Calculations on Al on Si's site next to interstitial O in 4H-SiC (P63mc) (4H polytype, charge +1, Cs symmetry, local vibrational mode: the 4th highest of 4, an asymmetric Si-O-Al stretch, in a phonon gap) with r²SCAN (remark: its lab check passed, but had no case like this) yield an isotope shift of the harmonic wavenumber (¹⁸O in place of ¹⁶O at the defect's O) of -10.4 cm-1 and an isotope shift of the harmonic wavenumber (¹³C in place of ¹²C at a C 1.97 Å from the defect's Al) of -13.2 cm-1.

Calculations on the Li_Ga-B_Ga associate in GaN (gallium nitride) (charge -2, C1 symmetry, local vibrational mode: the 4th highest of 8 found about its light atoms, mostly of atoms other than the defect's B, in a phonon gap) with r²SCAN (remark: its lab check passed, but had no case like this; further local modes may be missing) yield an isotope shift of the harmonic wavenumber (¹⁰B in place of ¹¹B at the defect's B) of 2.2 cm-1.